[r2SCAN+rVV10] C10H5ClO3 (P-1, triclinic): electron effective mass in a direction tilted 4 degrees from the c axis = 2.3 m0, electron effective mass at 13° from the normal to the ac plane = 4.0 m0, electron effective mass along a direction 15° from [100] = 15 m0
[r2SCAN+U] barium chromium molybdenum oxide Ba2CrMoO6 (I4/mmm, tetragonal): electron effective mass in the ab plane = 2.5 m0, electron mass parallel to the c-axis = 6.8 m0
[r2SCAN+rVV10] ordered GeSe0.5S0.5 (R3m, rhombohedral): electron effective mass in the ab plane = 0.33 m0, electron mass parallel to the c-axis = 0.42 m0
[r2SCAN] Ba2La2Cu2Ti2O11 (P4/mmm, tetragonal): electron effective mass in the ab plane = 0.67 m0, electron mass parallel to the c-axis = 42 m0
[r2SCAN+U] LiCr(PO4)(OH) (P-1, triclinic): electron effective mass in a direction tilted 3 degrees from the c axis = 1.4 m0, electron effective mass at 29° from the normal to the ac plane = 6.8 m0, electron mass 10° off the [1−10] direction = 14 m0
[r2SCAN+U] barium magnesium vanadium fluoride BaMgVF6 (P-31c, trigonal): electron effective mass in the ab plane = 0.55 m0, electron mass parallel to the c-axis = 0.58 m0
[r2SCAN+rVV10] Cs2HfCl5F (I4mm): electron effective mass in the ab plane = 1.4 m0
[r2SCAN+U+rVV10] ordered TiI0.5Br1.5 (Pmn21, orthorhombic): m_e* along b = 3.1 m0, electron effective mass along a = 4.7 m0
[r2SCAN+rVV10] CrC3N3H6S6 (R-3): electron effective mass in the ab plane = 1.9 m0, electron mass parallel to the c-axis = 2.8 m0
[r2SCAN+rVV10] Ge3As2P (C2/m, monoclinic): electron effective mass m_e* at 14° from the (001) normal = 0.30 m0, m_e* along b = 0.37 m0, electron effective mass along a direction 14° from [100] = 0.68 m0
[r2SCAN+U] lithium zinc nickel fluoride LiZnNiF6 (P42nm, tetragonal): electron effective mass in the ab plane = 2.1 m0, electron mass parallel to the c-axis = 18 m0
[r2SCAN+U] LaFeO2(O2) (P-1, triclinic): conduction-band effective mass 20° off the bc-plane normal = 2.1 m0, effective mass of electrons at an angle of 18° to the crystallographic b axis = 6.3 m0, electron effective mass m_e* at 4° from the (001) normal = 15 m0
[r2SCAN+rVV10] sodium bismuth protactinium selenide Na2Bi2PaSe6 (C2/m, monoclinic): electron effective mass along a direction 2° from [100] = 0.64 m0, m_e* along b = 1.1 m0, electron effective mass m_e* at 2° from the (001) normal = 5.2 m0
[r2SCAN+rVV10] Rb5LiO2Te (P4/mmm, tetragonal): electron effective mass in the ab plane = 0.48 m0, electron mass parallel to the c-axis = 0.37 m0
[r2SCAN] strontium gallium hafnium oxide Sr3Ga2HfO8 (P-3m1, trigonal): electron effective mass in the ab plane = 0.43 m0, electron mass parallel to the c-axis = 0.44 m0
[r2SCAN] ordered In1.5Al0.5F3 (Immm, orthorhombic): electron mass parallel to the c-axis = 0.51 m0, electron effective mass along a = 0.54 m0, m_e* along b = 0.71 m0
[r2SCAN+rVV10] Tl4ThTe4 (C2/m): m_e* along b = 0.59 m0, electron mass 7° off the [10−1] direction = 0.70 m0, electron mass 12° off the [101] direction = 0.86 m0
[r2SCAN+rVV10] C20H24 (R-3, rhombohedral): electron effective mass in the ab plane = 2.4 m0, electron mass parallel to the c-axis = 1.7 m0
[r2SCAN+rVV10] La2PbAt2 (P-3m1, trigonal): electron effective mass in the ab plane = 0.30 m0, electron mass parallel to the c-axis = 0.91 m0
[r2SCAN+rVV10] BeIn2Po4 (I-4, tetragonal): electron effective mass in the ab plane = 0.064 m0, electron mass parallel to the c-axis = 0.11 m0
[r2SCAN] Tl2Ga2Sb2O7 (P-3m1): electron effective mass in the ab plane = 0.59 m0, electron mass parallel to the c-axis = 0.64 m0
[r2SCAN] alpha-B2O3 (P3121): electron effective mass in the ab plane = 2.0 m0, electron mass parallel to the c-axis = 2.7 m0
[r2SCAN] SrSiN2 (C2/c, monoclinic): electron effective mass m_e* at 6° from the (001) normal = 1.1 m0, electron mass transverse to that direction = 0.49 m0
[r2SCAN] Na3Cr3GeSe8 (R-3m, rhombohedral): electron effective mass in the ab plane = 0.38 m0, electron mass parallel to the c-axis = 0.95 m0
[r2SCAN+rVV10] Cs2Sn2Se2S (C2/m): m_e* along b = 1.4 m0, electron effective mass along a direction 15° from [100] = 1.4 m0, electron effective mass m_e* at 15° from the (001) normal = 2.7 m0
[r2SCAN] Cs4La3PuO8 (R-3m): electron effective mass in the ab plane = 0.49 m0, electron mass parallel to the c-axis = 0.75 m0
[r2SCAN] potassium sodium nickel oxide KNa2NiO2 (I4/mmm, tetragonal): electron mass parallel to the c-axis = 17 m0
[r2SCAN+U] BaSr7MnTi7O24 (R3m, rhombohedral): electron effective mass in the ab plane = 1.7 m0, electron mass parallel to the c-axis = 1.7 m0
[r2SCAN+rVV10] Cu3SeI (P1): electron effective mass along a direction 10° from [100] = 0.19 m0, electron effective mass at 20° from the normal to the ac plane = 0.26 m0, electron effective mass m_e* at 17° from the (001) normal = 0.46 m0
[r2SCAN+U] iron protactinium fluoride FePaF6 (Immm, orthorhombic): m_e* along b = 5.7 m0, electron effective mass along a = 5.9 m0, electron mass parallel to the c-axis = 11 m0
[r2SCAN] MnCr2GeSe6 (R3, rhombohedral): electron effective mass in the ab plane = 2.6 m0, electron mass parallel to the c-axis = 2.2 m0
[r2SCAN] Cu2Mg3Si4O14 (C2/c, monoclinic): electron effective mass in a direction tilted 3 degrees from the c axis = 2.7 m0, conduction-band effective mass 3° off the bc-plane normal = 10 m0, m_e* along b = 18 m0